Calculated properties

GGA-PBEsol run on cubic TiNi2 (space group Fd-3m), -1.6% uniaxial strain along [001] finished: cell volume per atom = 12.0 A^3/atom
GFN1-xTB (tight binding) run on open-framework Si (Si24) (space group Cmcm), +3.38% shear strain between [010] and [001] finished: strain energy per atom = 1.871 meV per atom, shear component of the stress tensor = 0.749 GPa
GGA-PBEsol run on monoclinic NiAl3 (space group C2/m) (remark: without LO-TO splitting) finished: ω_max(Γ) = 396 cm⁻¹
GGA-PBEsol run on Ag3PS4 (space group P-43m), +0.5% biaxial strain in the (111) plane finished: strain energy per atom = 0.268 meV per atom, ⟨σ_∥⟩ (tension positive) = 0.411 GPa